First-principles data

Crystal	Symmetry	Case	Theory	Remark	Result
Al1 As2 Ga2 P1 (11-20)	P3m1, trigonal	film 7.9 angstroms in thickness	PBE	-	conduction band minimum below the vacuum level 4.12 eV
layered LiCoO2	R-3m	Sn substituting for Co, under +2% of biaxial strain in the (0001) plane, 1 in 13	PBE	-	a 2.905 Å; cell length c 14.08 Å; mean dopant-site bond length (CN = 6) 2.076 Å; change in cell volume per atom 1.600 %
Mg1 P2 S6 Sn1	-	Si replacing P in a sheet, on 1 of 6 sublattice sites	HSE06	-	ionization energy 5.96 eV
NbWMoSi6	Fmm2	(100) surface, 9.1 Å film	PW91	-	density of states N(E) averaged over approximately E_F ± 0.2 eV 0.563 states/eV per atom
HfScW2Mo2	Imm2	-	SCAN	doubtful: it includes the strain energy of another functional's geometry	E_form -0.06 eV/atom
WZrS4	P-6m2	neutral W vacancy, 24-atom cell	GFN1-xTB (tight binding)	doubtful: it relaxed to a cell whose proportions differ from the given one's by over 8%	density of states N(E) averaged over approximately E_F ± 0.4 eV 0.535 states/eV per atom
S2 Sc2 Se1 (100)	I-4m2, tetragonal	film 7.5 angstroms in thickness	PBE	-	conduction band minimum below the vacuum level 5.30 eV
Fe1 Mn1 Rh2	Fm-3m, cubic	-	PBE	doubtful: it includes the strain energy of another functional's geometry	E_form -0.07 eV/atom